Computed values

compound & space group & system & theory & remark & result \\
\hline
orthorhombic tridymite (silica) & C222$_1$ & +1% isotropic strain within the (100) plane & PBE & doubtful & orientationally averaged effective hole mass (harmonic average) 2.286 m0 \\
Al2ZrO5 & Cmcm & +3% biaxial strain in the (001) plane & LAK & - & orientationally averaged effective hole mass (harmonic average) 1.140 m0 \\
cubic sodium hexachlorostannate & Fm$\bar{3}$m & - & PBEsol & doubtful & orientationally averaged effective hole mass (harmonic average) 1.269 m0 \\
rhombohedral Sn$_2$WSiO$_8$ & R3m & - & WC & - & orientationally averaged effective hole mass (harmonic average) 3.050 m0 \\
KLaTi2O6 & Amm2 & - & PBEsol & - & orientationally averaged effective hole mass (harmonic average) 1.323 m0 \\
hexagonal In$_2$GaAlO$_6$ & P$\bar{6}$m2 & +2% isotropic strain within the (11$\bar{2}$0) plane & LDA & doubtful & orientationally averaged effective hole mass (harmonic average) 1.876 m0 \\
monoclinic bismuth titanate & C2/m & +0.8% isotropic strain within the (001) plane & PBE & - & orientationally averaged effective hole mass (harmonic average) 1.716 m0; elastic strain energy 0.671 meV per atom; ⟨σ$_∥$⟩ (tension positive) 1.251 GPa \\
orthorhombic Sn$_3$SiO$_8$ & Cmmm & ε_[001] = +1%, uniaxial & PBE & - & orientationally averaged effective hole mass (harmonic average) 1.599 m0; elastic strain energy 1.105 meV per atom; stress along the uniaxial loading direction (positive for tension) 3.200 GPa \\
orthorhombic ScPb$_2$TaO$_6$ & Pmm2 & -2% isotropic strain within the (001) plane & PBEsol & doubtful & orientationally averaged effective hole mass (harmonic average) 0.535 m0 \\
tetragonal Si$_2$C$_3$ & I$\bar{4}$m2 & ε_[001] = -1.2%, uniaxial & LDA & doubtful & orientationally averaged effective hole mass (harmonic average) 0.638 m0 \\
rhombohedral Be$_3$ZnS$_3$Se & R3m & - & r2SCAN & - & orientationally averaged effective hole mass (harmonic average) 0.458 m0; modulus of rigidity (Hill average) 52.83 GPa; Hill Young's modulus E$_H$ 131.4 GPa; elastic constant C$_{11}$ 158.9 GPa; elastic constant C$_{12}$ 47.71 GPa \\
BaSrTi2O6 & Fm-3m & -3% uniaxial strain along [111] & PBEsol & doubtful & orientationally averaged effective hole mass (harmonic average) 1.081 m0 \\
Mg3GaAlO6 & R3m & +1.5% uniaxial strain along [0001], other dimensions held & r2SCAN+rVV10 & doubtful & orientationally averaged effective hole mass (harmonic average) 2.862 m0 \\
In2Ga2SeTe3 & Fmm2 & +1.5% biaxial strain in the (100) plane & RPBE & - & orientationally averaged effective hole mass (harmonic average) 0.454 m0; elastic strain energy 2.670 meV per atom; ⟨σ$_∥$⟩ (tension positive) 0.467 GPa \\
tetragonal sodium bismuth titanate & P4mm & - & PBE & doubtful & orientationally averaged effective hole mass (harmonic average) 1.536 m0 \\
rhombohedral scandium aluminate & R3 & - & PBE & - & orientationally averaged effective hole mass (harmonic average) 1.268 m0 \\